First-principles data

At the r2SCAN+rVV10 shifted to the HSE06 gap level, trigonal Cs₃HF₂ in P3̄m1 shows a threshold energy for direct absorption of 1 per micrometer of 4.72 eV, a calculated absorption edge offset above Eg of 0.43 eV, a threshold energy for direct absorption of 10 per micrometer of 4.97 eV, an α at 589 nm (direct transitions only) of 0.00 per μm and an ideal solar cell efficiency for a 0.5 μm thick absorber with direct absorption only of 0.0 %. At the r2SCAN shifted to the HSE06 gap level, tetragonal CaTi₄O₉ in P4/n shows a threshold energy for direct absorption of 1 per micrometer of 4.37 eV, a calculated absorption edge offset above Eg of 0.01 eV, a threshold energy for direct absorption of 10 per micrometer of 5.64 eV, an α at 589 nm (direct transitions only) of 0.00 per μm and an ideal solar cell efficiency for a 0.5 μm thick absorber with direct absorption only of 0.0 %. At the r2SCAN+rVV10 shifted to the HSE06 gap level, K3Li3MgBr8 in R-3m shows a threshold energy for direct absorption of 1 per micrometer of 5.49 eV, a calculated absorption edge offset above Eg of 0.03 eV, a threshold energy for direct absorption of 10 per micrometer of 6.47 eV, an α at 589 nm (direct transitions only) of 0.00 per μm and an ideal solar cell efficiency for a 0.5 μm thick absorber with direct absorption only of 0.0 %. According to r2SCAN shifted to the HSE06 gap, 6H-perovskite Ba₃CaSb₂O₉ has a threshold energy for direct absorption of 1 per micrometer of 5.70 eV, a calculated absorption edge offset above Eg of 0.44 eV, a threshold energy for direct absorption of 10 per micrometer of 6.20 eV, an α at 589 nm (direct transitions only) of 0.00 per μm and an ideal solar cell efficiency for a 0.5 μm thick absorber with direct absorption only of 0.0 %.